DFT results

compound, symmetry, system, observed, method, remark, result
rhombohedral Al2Ga2N5Y, R3m, -, -, r²SCAN, -, static relative permittivity 13
Au6In, P4/mmm, on the lattice of Au6Ag, -, r²SCAN, -, electronic DOS in a window of about ±0.2 eV centered on the Fermi energy 0.305 states/eV per atom
Sr2AgAuCo2Si4, C222, -, -, GGA-PBEsol, -, incompressibility 99 GPa
YSi2, P6/mmm, +0.8% uniaxial strain along [0001], "unstrained YSi2 (phase not stated): band gap = 0 eV (metallic, no gap)", MN12-SX, -, theoretical band gap 0.0 eV
monoclinic Mg2O8OsRu, P2, -, -, MACE-MPA-0 (machine-learned potential), -, shear sound speed (polycrystalline) 2.991 km/s; Debye temperature from elastic constants 444.9 K
B1 MgSe, -, sheared by +3.6% between the [110] and [001] axes, -, r²SCAN, without LO-TO splitting, ω_max(Γ) 184 cm-1
monoclinic CCa2Fe2Ge2, C2/m, -, -, r²SCAN, -, ΔHf -0.3 eV atom⁻¹
monoclinic Br2ClI3Rb2Zr, Cm, -, -, HSE06, -, ΔHf -1.7 eV atom⁻¹
MgTlAs, P4/nmm, -, -, N12-SX, -, theoretical lowest direct bandgap 0.909 eV
Sn2Ge3C, P3m1, -, -, r²SCAN, -, electronic DOS in a window of about ±0.2 eV centered on the Fermi energy 0.099 states/eV per atom
rhombohedral N2SrTa, R-3m, in the unit cell of CaTaN2, -, LDA, -, electronic DOS in a window of about ±0.2 eV centered on the Fermi energy 0.335 states/eV per atom; average Fermi velocity 5.862 10⁵ m/s
Sr3NbSn2O9, P-3m1, on the lattice of Ba3NbSn2O9, -, GGA-PBEsol, without LO-TO splitting, ω_max(Γ) 694 cm-1